DFT results

Compound & Symmetry & Case & Method & Remark & Isotropic ²⁹Si hyperfine coupling a [MHz] & Axial ²⁹Si hyperfine coupling b (A∥ = a + 2b) [MHz] \\
\hline
β-silicon nitride & - & C(N)-P(Si) pair, charge -1, spin 1/2, on the N site with 3 Si at a mean 1.74 Å, about Cs symmetry, nucleus: Si with 4 N at 1.71 to 1.75 Å, 2.91 Å from the atom with the most spin, mean of 2 alike & hybrid DFT (HSE06) & this charge is never the stable one; the isotropic part lacks core polarization & -12.2 & -0.46 \\
alpha-quartz silica & P3221, #154 & Os(Si) center, charge +1, spin 1/2, about C2 symmetry, nucleus: Si with 4 O at 1.60 to 1.62 Å, 5.56 Å from the atom with the most spin, mean of 2 alike & r2SCAN on HSE06 geometries & the isotropic part lacks core polarization & -0.37 & -0.12 \\
c-silicon & - & Zn(Si)-C(i) pair, charge -1, spin 1/2, about C2v symmetry, nucleus: Si with 4 Si at 2.34 to 2.36 Å, 5.2 Å from the atom with the most spin, mean of 4 alike & r2SCAN on HSE06 geometries & a lower, rearranged state exists; the isotropic part lacks core polarization & -17.5 & -1.37 \\
4H-silicon carbide & P63mc, #186 & Ge(Si)-H(i) pair, 4H polytype, charge 0, spin 1/2, on the quasi-cubic site of Si, about Cs symmetry, nucleus: Si with 4 C at 1.89 to 1.91 Å and 1 H at 1.93 Å, 1.93 Å from the atom with the most spin & DD-PBE0 on HSE06 geometries & this charge is never the stable one; the isotropic part lacks core polarization & -33.7 & 0.56 \\